First-principles data

When Ru(In) in φ-AgIn2 in I4/mcm, No. 140 (6.25% Ru doping) is calculated with HISS, the density of states within about 0.4 eV of the Fermi level is 0.338 states/eV per atom.
When Pd(Ir) in L12 Ir3Ti (substituted fraction x = 1/24) is calculated with r2SCAN+rVV10, the density of states within about 0.4 eV of the Fermi level is 0.687 states/eV per atom.
When InTi3 in Fm-3m, No. 225 is calculated with r2SCAN+rVV10, the density of states within about 0.4 eV of the Fermi level is 0.869 states/eV per atom, the spin polarisation near the Fermi level is -22.28 % and the largest spin moment on one atom is 1.600 μB.
When neutral Zn(In) (site 2 of 3) in Ba2In4SnZn3 in P-4m2, No. 115 (30 atoms per supercell) is calculated with optB88-vdW, the density of states within about 0.4 eV of the Fermi level is 0.392 states/eV per atom.